Simulation summary

Calculations on reacted TaF5 (split into F4Ta (on Si and Ti) and F (on Ti)) on bare, unpassivated (001) surface of the C54 polymorph of TiSi2 (coverage = 0.64/nm2) with r2SCAN on r2SCAN+rVV10 geometries (remark: the thin slab distorts; the surface is metastable, as it has a lower form; other products may be lower) yield a work function with the adsorbate of 4.55 eV.

With r2SCAN on r2SCAN+rVV10 geometries, we obtain for intact adsorbed SiH(NMe2)3 on bare W(110) (coverage 0.88 per nm²) (remark: at best metastable, as a reacted form is lower) a work function with the adsorbate of 3.36 eV.

Calculations on the adsorbed product of the step AlMe3 → AlMe2* + Me* on clean (100) surface of TiN (coverage = 0.86/nm2) with r2SCAN on r2SCAN+rVV10 geometries (remark: the program warned about the relaxation's electronic state; the product may have lower forms) yield a work function with the adsorbate of 3.35 eV.

Calculations on intact adsorbed SiH2(NHtBu)2 on bare Ru(0001) (coverage 0.63 per nm²) with r2SCAN on r2SCAN+rVV10 geometries (remark: at best metastable, as a reacted form is lower) yield a work function with the adsorbate of 4.31 eV.

Calculations on the adsorbed product of the step CCTBA → CO* + C11H10Co2O5* (CCTBA dissociates at its Co-C bond) on bare (0001)-oriented cobalt surface (coverage = 1.19/nm2) with r2SCAN on r2SCAN+rVV10 geometries (remark: the product may have lower forms) yield a work function with the adsorbate of 4.68 eV.